Relaxed structures from a DFT study of N on B's site next to interstitial H in BN (P63/mmc); at the measured lattice

They can include metastable forms, forms that only their symmetry keeps from distorting, and reference structures, such as a clean host or a free molecule. Many lattices were held, and may come from another functional. Learned potentials proposed many of the starting structures, and made any amorphous part.

A supercell with the defect (83 B, 1 H and 85 N atoms, charge +1), relaxed in r2SCAN:
169
Lattice="-8.764 6.5056 -6.661 -8.764 6.5056 6.661 8.764 6.5056 -6.661" pbc="T T T"
N 0.005 11.588 -11.659
B -1.249 12.311 -11.655
N -1.249 13.757 -11.662
B -6.26 9.397 -8.323
B -3.756 9.395 -8.326
B -1.252 9.395 -8.327
B 1.252 9.395 -8.326
B 3.755 9.397 -8.323
N -5.008 10.119 -8.325
N -2.504 10.118 -8.322
N 0 10.118 -8.321
N 2.504 10.119 -8.325
B -5.008 11.565 -8.327
B -2.503 11.564 -8.327
B -0.001 11.564 -8.327
N -6.26 12.288 -8.327
N -3.756 12.287 -8.323
N -1.252 12.287 -8.328
B -6.259 13.732 -8.326
B -3.756 13.732 -8.328
B -1.252 13.732 -8.328
N -5.008 14.456 -8.325
N -2.504 14.455 -8.323
B -5.006 15.9 -8.326
N -6.259 16.624 -8.322
N -6.253 5.081 -4.998
N -3.748 5.066 -5.007
N -1.249 5.063 -5.009
N 1.251 5.066 -5.006
N 3.755 5.081 -4.998
N 6.262 5.082 -4.998
B -7.506 5.805 -4.997
B -4.999 5.799 -5.002
B -2.5 5.789 -5.005
B 0.002 5.789 -5.004
B 2.502 5.799 -5.002
B 5.008 5.805 -4.997
N -4.995 7.249 -5.006
N -2.498 7.239 -4.996
N 0.001 7.238 -4.996
N 2.497 7.249 -5.006
N -7.504 7.251 -5.001
N 5.006 7.251 -5.001
B -1.249 7.95 -4.98
B -8.758 7.974 -4.999
B -6.25 7.972 -5.006
B -3.744 7.969 -5.011
B 1.247 7.969 -5.01
B 3.753 7.972 -5.006
B 6.261 7.974 -4.999
N -8.757 9.42 -5.001
N -6.246 9.42 -5.012
N -3.736 9.429 -5.025
N -1.249 9.405 -4.953
N 1.238 9.428 -5.025
N 3.748 9.42 -5.011
B -10.013 10.141 -5
B -7.503 10.141 -5.006
B -4.997 10.14 -5.023
B -2.479 10.126 -4.996
B -0.018 10.126 -4.996
B 2.499 10.14 -5.023
N -10.013 11.587 -4.999
N -7.499 11.586 -5.005
N -4.981 11.586 -5.024
N -2.475 11.595 -5.014
N -0.023 11.594 -5.014
B -8.758 12.309 -4.999
B -6.249 12.309 -5.007
B -3.749 12.326 -4.996
N -1.249 13.718 -5.014
N -8.76 13.754 -4.996
N -6.255 13.752 -4.99
N -3.756 13.752 -4.952
B -10.013 14.477 -4.994
B -7.511 14.477 -4.992
B -5.016 14.48 -4.975
B -2.518 14.457 -4.996
N -10.013 15.923 -4.994
N -7.507 15.923 -4.991
N -5.004 15.918 -4.99
B -8.761 16.647 -4.993
B -6.258 16.647 -4.993
N -1.249 12.302 -4.634
H -1.249 12.301 -3.583
B -2.505 2.897 -1.657
B 0.001 2.897 -1.657
N -3.756 3.615 -1.663
N -1.252 3.615 -1.662
N 1.252 3.615 -1.663
B -6.261 5.059 -1.666
B -3.757 5.061 -1.665
B -1.252 5.062 -1.663
B 1.252 5.061 -1.665
N -7.512 5.781 -1.662
N -5.009 5.782 -1.666
N -2.504 5.783 -1.665
N 0 5.783 -1.665
B -7.513 7.227 -1.667
B -5.009 7.227 -1.665
B -2.505 7.227 -1.661
B 0.001 7.228 -1.661
N -8.764 7.95 -1.662
N -6.261 7.95 -1.665
N -3.757 7.951 -1.662
N -1.252 7.951 -1.66
N 1.253 7.951 -1.662
B -11.267 9.396 -1.668
B -8.765 9.395 -1.668
B -6.263 9.395 -1.665
B -3.761 9.393 -1.656
B -1.252 9.393 -1.653
B 1.257 9.393 -1.656
N -12.519 10.118 -1.667
N -10.016 10.118 -1.668
N -7.513 10.118 -1.667
N -5.009 10.119 -1.661
N -2.505 10.119 -1.657
N 0.001 10.119 -1.656
B -15.019 11.562 -1.657
B -12.518 11.564 -1.667
B -10.016 11.564 -1.67
B -7.514 11.564 -1.667
B -5.014 11.562 -1.657
B -2.516 11.558 -1.656
B 0.012 11.558 -1.656
N -13.772 12.287 -1.664
N -11.268 12.287 -1.668
N -8.764 12.287 -1.668
N -6.261 12.287 -1.664
N -3.757 12.288 -1.657
N -1.252 12.288 -1.731
B -13.77 13.733 -1.663
B -11.268 13.732 -1.667
B -8.764 13.732 -1.667
B -6.262 13.733 -1.663
B -3.76 13.735 -1.655
B -1.252 13.748 -1.656
N -15.024 14.456 -1.661
N -12.52 14.456 -1.665
N -10.016 14.456 -1.665
N -7.512 14.456 -1.665
N -5.008 14.456 -1.661
N -2.504 14.458 -1.657
N -6.281 5.081 1.638
N -11.257 9.389 1.637
N -8.769 9.389 1.637
B -10.013 10.125 1.638
N -2.505 2.914 1.66
B -3.758 3.635 1.655
N -3.763 5.081 1.656
B -7.513 5.82 1.666
B -5.013 5.804 1.654
B -2.504 5.803 1.662
N -7.506 7.246 1.709
N -5.007 7.247 1.671
N -2.502 7.248 1.665
B -8.744 7.952 1.665
B -6.247 7.975 1.686
B -3.751 7.972 1.669
N -6.258 9.413 1.671
N -3.754 9.417 1.67
B -12.515 10.127 1.653
B -7.51 10.127 1.653
B -5.004 10.142 1.668
B -2.5 10.141 1.669
N -7.511 5.782 5.004
B -7.508 7.23 5.007
N -8.764 7.952 5.004
